Computed values

bare Ru(0001) versus amorphous SiO2 with 4.1 OH per nm², initial uptake of RuO4 with no inhibitor, precursor at 10 Pa; transition-state theory on r²SCAN+rVV10 (no better than guessing on published processes) (remark: this method missed its lab check on sticking probabilities; first steps on ideal surfaces, not a film's selectivity; one patch of a glass that a learned potential made; the limits are for a further step that takes 1 s or no time; the slab has a lower form; this approach missed its lab check on selectivity; uptake on Ru(0001) may be too high); lower limit of the common logarithm of the Ru(0001)-to-SiO2 uptake-rate ratio at 150 °C: 11.3; lower limit of the common logarithm of the Ru(0001)-to-SiO2 uptake-rate ratio at 250 °C: 10.0; lower limit of the common logarithm of the Ru(0001)-to-SiO2 uptake-rate ratio at 350 °C: 9.1; upper limit of the log10 uptake-rate ratio Ru(0001)/SiO2 at 150 °C: 23.4; upper limit of the log10 uptake-rate ratio Ru(0001)/SiO2 at 250 °C: 22.0; upper limit of the log10 uptake-rate ratio Ru(0001)/SiO2 at 350 °C: 21.1